| compound | functional | remark | result |
|---|---|---|---|
| coherently strained Nb on Mo(100) | rev-vdW-DF2 | the same calculation in r2SCAN+rVV10 missed its lab check on wetting; the program warned about an electronic state | E<sub>b</sub> per atom at 1 ML vs. free atoms (positive = bound) 7.80 eV |
| pseudomorphic Co on Au(100) | r²SCAN+rVV10 | this method missed its lab check on wetting | E<sub>b</sub> per atom at 1 ML vs. free atoms (positive = bound) 3.96 eV; overlayer-to-subsurface energy difference per atom, E<sub>sub</sub> − E<sub>surf</sub>, for the first ML capped by one substrate layer -0.68 eV |
| coherently strained Nb on Fe(100) | PBEsol | the same calculation in r2SCAN+rVV10 missed its lab check on wetting; the program warned about an electronic state | E<sub>b</sub> per atom at 1 ML vs. free atoms (positive = bound) 7.89 eV |
| epitaxial V film lattice-matched in plane to the bare TiC(100) substrate | rev-vdW-DF2 | the same calculation in r2SCAN+rVV10 missed its lab check on wetting; the program warned about an electronic state | E<sub>b</sub> per atom at 1 ML vs. free atoms (positive = bound) 4.58 eV |
| pseudomorphic Fe on graphene | r²SCAN+rVV10 in VASP | this method missed its lab check on wetting | E<sub>b</sub> per atom at 1 ML vs. free atoms (positive = bound) 3.26 eV |
| pseudomorphic V on Co(0001) | rev-vdW-DF2 | the same calculation in r2SCAN+rVV10 missed its lab check on wetting; the program warned about an electronic state | E<sub>b</sub> per atom at 1 ML vs. free atoms (positive = bound) 5.21 eV |
| coherently strained Nb on Pt(110) | rev-vdW-DF2 | the same calculation in r2SCAN+rVV10 missed its lab check on wetting; the program warned about an electronic state | E<sub>b</sub> per atom at 1 ML vs. free atoms (positive = bound) 8.22 eV |
| pseudomorphic V on Ru(0001) | PBEsol | the same calculation in r2SCAN+rVV10 missed its lab check on wetting; the program warned about an electronic state | E<sub>b</sub> per atom at 1 ML vs. free atoms (positive = bound) 5.89 eV |
| coherently strained V on Ni(111) | PBEsol | the same calculation in r2SCAN+rVV10 missed its lab check on wetting; the program warned about an electronic state | E<sub>b</sub> per atom at 1 ML vs. free atoms (positive = bound) 5.66 eV; overlayer-to-subsurface energy difference per atom, E<sub>sub</sub> − E<sub>surf</sub>, for the first ML capped by one substrate layer -0.56 eV |
| coherently strained Pd on Hf(0001) | r²SCAN+rVV10 | this method missed its lab check on wetting; the slab's magnetism may be an artefact | E<sub>b</sub> per atom at 1 ML vs. free atoms (positive = bound) 5.62 eV; overlayer-to-subsurface energy difference per atom, E<sub>sub</sub> − E<sub>surf</sub>, for the first ML capped by one substrate layer 0.60 eV |
| pseudomorphic Pd on Ag(110) | r²SCAN+rVV10 | this method missed its lab check on wetting | E<sub>b</sub> per atom at 1 ML vs. free atoms (positive = bound) 4.17 eV; overlayer-to-subsurface energy difference per atom, E<sub>sub</sub> − E<sub>surf</sub>, for the first ML capped by one substrate layer -0.37 eV |
| coherently strained Ni on Cu(100) | rev-vdW-DF2 | the same calculation in r2SCAN+rVV10 missed its lab check on wetting; the program warned about an electronic state | E<sub>b</sub> per atom at 1 ML vs. free atoms (positive = bound) 4.45 eV |
| coherently strained Co on Fe(110) | r²SCAN+rVV10 | this method missed its lab check on wetting | E<sub>b</sub> per atom at 1 ML vs. free atoms (positive = bound) 5.15 eV; overlayer-to-subsurface energy difference per atom, E<sub>sub</sub> − E<sub>surf</sub>, for the first ML capped by one substrate layer -0.03 eV |
| coherently strained Pd on W(110) | RPBE | the same calculation in r2SCAN+rVV10 missed its lab check on wetting | E<sub>b</sub> per atom at 1 ML vs. free atoms (positive = bound) 4.03 eV; overlayer-to-subsurface energy difference per atom, E<sub>sub</sub> − E<sub>surf</sub>, for the first ML capped by one substrate layer 1.34 eV |
| pseudomorphic Pt on W(100) | PBEsol | the same calculation in r2SCAN+rVV10 missed its lab check on wetting; the program warned about an electronic state | E<sub>b</sub> per atom at 1 ML vs. free atoms (positive = bound) 7.72 eV |
| coherently strained Nb on Zr(0001) | PBEsol | the same calculation in r2SCAN+rVV10 missed its lab check on wetting; the program warned about an electronic state | E<sub>b</sub> per atom at 1 ML vs. free atoms (positive = bound) 6.89 eV |
| coherently strained Pt on Ir(110) | PBEsol | the same calculation in r2SCAN+rVV10 missed its lab check on wetting; the program warned about an electronic state | E<sub>b</sub> per atom at 1 ML vs. free atoms (positive = bound) 6.97 eV |
| coherently strained V on Al(111) | PBEsol | the same calculation in r2SCAN+rVV10 missed its lab check on wetting; the program warned about an electronic state | E<sub>b</sub> per atom at 1 ML vs. free atoms (positive = bound) 4.93 eV |
| pseudomorphic Pt on Hf(0001) | rev-vdW-DF2 | the same calculation in r2SCAN+rVV10 missed its lab check on wetting; the program warned about an electronic state | E<sub>b</sub> per atom at 1 ML vs. free atoms (positive = bound) 7.19 eV |
| coherently strained Pt on Rh(110) | rev-vdW-DF2 | the same calculation in r2SCAN+rVV10 missed its lab check on wetting; the program warned about an electronic state | E<sub>b</sub> per atom at 1 ML vs. free atoms (positive = bound) 6.23 eV |
| coherently strained V on W(110) | PBEsol | the same calculation in r2SCAN+rVV10 missed its lab check on wetting; the program warned about an electronic state | E<sub>b</sub> per atom at 1 ML vs. free atoms (positive = bound) 6.29 eV |
| coherently strained Nb on Ag(111) | rev-vdW-DF2 | the same calculation in r2SCAN+rVV10 missed its lab check on wetting; the program warned about an electronic state | E<sub>b</sub> per atom at 1 ML vs. free atoms (positive = bound) 6.18 eV |